crystal  system  functional  remark  result
AlH2F(a) → AlHF(a) + H(a) on RuAl(110)-Al/Ru  -  RPBE//rev-vdW-DF2  the top lies below the separated reactants or products  activation barrier from the adsorbed reactant 0.04 eV; energy of the transition state relative to the gas-phase reactant -3.25 eV
the reaction WO2Cl2* → WO2Cl* + Cl* on Si-terminated tetragonal WSi2(112) precovered with 4.0 N(CH3)2 per nm²  1.24 nm² cell  RPBE//rev-vdW-DF2  the surface itself rearranges; the layer rearranges into a higher form than its reference, and a lower one may exist; the saddle has no imaginary mode on a rigid slab; the reactant is unbound in this method, so this means little  activation barrier from the adsorbed reactant 0.62 eV
elementary step HCOOH* → HCO* + OH* on Mo(110) at an O precoverage of 10.7 nm⁻²  supercell area of 1.12 nm²  RPBE//rev-vdW-DF2  the layer rearranges into a lower form than its reference; the layer has a lower arrangement that the search missed; the barrier may be far too high, as the path may not begin at the reactant's lowest pose; counts from the reactant's rearranged layer; the top may be too high, as its layer is in a higher form than the reactant's  activation barrier from the adsorbed reactant 0.69 eV
reaction MoH2Cp2* → MoH2(Cp)* + (Cp)* on Si-terminated tetragonal MoSi2(112) precovered with 4.8 CH3 per nm²  supercell area of 1.65 nm²  rev-vdW-DF2  this method missed its lab check on clean surfaces' barriers; the surface itself rearranges; the layer rearranges into a higher form than its reference, and a lower one may exist; DFT didn't follow the whole path  activation barrier from the adsorbed reactant 2.76 eV; energy of the transition state relative to the gas-phase reactant 2.32 eV
Ni(CH3N(CH2)CH2CH2N(CH3)CH3)Cl2* → NiCl2* + CH3N(CH2)CH2CH2N(CH3)CH3* on the Al/Ni-terminated NiAl(110) surface  -  optB88-vdW//rev-vdW-DF2  the same calculation in rev-vdW-DF2 missed its lab check  activation barrier from the adsorbed reactant 0.49 eV
the reaction Ru(PhEt)(chd)* → Ru(PhEt)* + chd* on Ru(0001) precovered with 0.6 PhEt per nm²  1.59 nm² cell, PhEt: ethylbenzene, chd: 1,3-cyclohexadiene  rev-vdW-DF2  this method missed its lab check on clean surfaces' barriers; the barrier may be too high, as the path starts above the reactants' lowest state; further bonds break past the saddle  activation barrier from the adsorbed reactant 4.04 eV; energy of the transition state relative to the gas-phase reactant 2.38 eV
reaction Pt(CH2CHCH2)2* → Pt(CH2CHCH2)(CH2CHCH)* + H* on Si-terminated PtSi(011) (axes b < a < c) precovered with 3.8 CH2CHCH2 per nm²  supercell area of 1.58 nm²  RPBE//rev-vdW-DF2  the layer rearranges into a higher form than its reference, and a lower one may exist  activation barrier from the adsorbed reactant 1.83 eV; energy of the transition state less that on the clean surface, both relative to the gas 2.74 eV
surface step Rh(hfac)* → Rh(CF3C(O)CC(CF3)O)* + H* on Rh(100)  hfac: hexafluoroacetylacetonate  RPBE//rev-vdW-DF2  a bond is so stretched that an adsorbate may be little more than its pieces; the barrier may be far too high, as the path may not begin at the reactant's lowest pose  activation barrier from the adsorbed reactant 0.75 eV
reaction Ir(EtCp)(CO)2* → Ir(CO)2* + (EtCp)* on Ir(111) precovered with 5.6 CO per nm²  supercell area of 1.61 nm²  rev-vdW-DF2  this method missed its lab check on clean surfaces' barriers  activation barrier from the adsorbed reactant 0.25 eV
MoI4(ads) → MoI3(ads) + I(ads) on Mo3Si(110) (Si termination, Cl precoverage 7.4 nm⁻²)  supercell area of 1.35 nm²  RPBE//rev-vdW-DF2  the layer rearranges into a higher form than its reference, and a lower one may exist; the reactant is unbound in this method, so this means little  activation barrier from the adsorbed reactant 0.29 eV
fragmentation of surface-bound SiH3N(CH3)2 into surface-bound N(CH3)2 and SiH3 on silicon-terminated NbSi2(10-12) with 13.7 predeposited silicon atoms per square nanometer  supercell area of 1.53 nm²  rev-vdW-DF2  this method missed its lab check on clean surfaces' barriers; the surface itself rearranges; the layer has a lower arrangement that the search missed  activation barrier from the adsorbed reactant 0.55 eV
the reaction AlF2I* → AlFI* + F* on Al-terminated D023-ZrAl3(110)  -  rev-vdW-DF2  this method missed its lab check  activation barrier from the adsorbed reactant 0.51 eV; energy of the transition state relative to the gas-phase reactant -1.92 eV
splitting of adsorbed CHCCHC into adsorbed CCHCC and one hydrogen adatom on the silicon-terminated (210) face of HfSi (axis lengths b < c < a)  -  RPBE//rev-vdW-DF2  -  activation barrier from the adsorbed reactant 1.39 eV
SiH2N(CH3)2(a) → SiHN(CH3)2(a) + H(a) on Ti5Si3(0001)-Si/Ti  -  rev-vdW-DF2  this method missed its lab check; the program warned about an electronic state  activation barrier from the adsorbed reactant 0.41 eV
CH2NH2* → CH2* + NH2* on Al-terminated Ni2Al3(10-11)  -  rev-vdW-DF2  this method missed its lab check  activation barrier from the adsorbed reactant 1.39 eV
the reaction SiH3N(CH3)2* → N(CH3)2* + SiH3* on Si-terminated C54-TiSi2(111) precovered with 8.8 Br per nm²  1.36 nm² cell  optB88-vdW//rev-vdW-DF2  the same calculation in rev-vdW-DF2 missed its lab check on clean surfaces' barriers; the surface itself rearranges; an adsorbed state may be short-lived; it may split as it lands; the layer has a lower arrangement that the search missed; the layer rearranges into a higher form than its reference, and a lower one may exist; the search may have missed a lower arrangement of the layer; may include a further rebuilding of the surface; the layer is metastable; only an estimate, as no saddle converged  activation barrier from the adsorbed reactant 2.36 eV